Calculated properties

MN15 gives GaInPAs in Pmm2 (-3.6% strain along the [001] axis, no transverse cell relaxation) a theoretical energy gap of 2.67 eV. PBEsol+DMFT predicts that yttrium manganese ruthenium phosphide (YMnRuP2) in I-4m2 has a theoretical energy gap of 0.00 eV. PET-OMat-S (machine-learned potential) predicts that half-Heusler TiPtGe in F-43m (+2% uniaxial strain along [001]) has a V/N of 18.0 A^3/atom. DFT (r2SCAN) gives cinnabar-phase cadmium telluride (under uniaxial strain of -0.5% in the [1-100] direction) a strain-induced change in total energy of 0.110 meV atom⁻¹ and a σ (uniaxial, tension positive) of -0.223 GPa. DFT (PBEsol) gives Ti5Pd intermetallic in Cmmm (under uniaxial strain of +1% in the [100] direction) a density of states N(E) averaged over approximately EF ± 0.2 eV of 1.369 states/eV per atom, a strain-induced change in total energy of 0.405 meV atom⁻¹ and a σ (uniaxial, tension positive) of 0.188 GPa. LDA+U gives hafnium vanadium fluoride (HfVF6) in Fm-3m a maximum site-projected spin moment of 2.628 μB. r2SCAN+rVV10 predicts that Ta4Ni7Ir intermetallic in C2/m has a density of states N(E) averaged over approximately EF ± 0.4 eV of 0.930 states/eV per atom and a mixing energy relative to TaIr2 and TaNi2 in the Cmmm structure of -16.71 meV atom⁻¹. DFT (LDA) gives HfIr2In intermetallic in Fm-3m a density of states N(E) averaged over approximately EF ± 0.2 eV of 0.925 states/eV per atom and a Fermi-surface average of vF of 3.223 10⁵ m/s. r2SCAN+SOC gives zirconium niobium aluminum carbide (ZrNbAlC) in P63mc a V/N of 15.8 A^3/atom. MS-B86bl gives YZnGa intermetallic in P63mc a density of states N(E) averaged over approximately EF ± 0.2 eV of 0.245 states/eV per atom. PET-MAD-S 1.6 (machine-learned potential) predicts that Ga4P2AsSb in Pmm2 (remark: without LO-TO splitting) has a highest-frequency Γ mode without LO–TO splitting of 339 1/cm. DFT (PBEsol) gives PbSiGe2 in C2/m (+2% uniaxial strain along [010]) a lowest optical-branch frequency at the BZ center (negative for an imaginary mode) of 29.59 1/cm.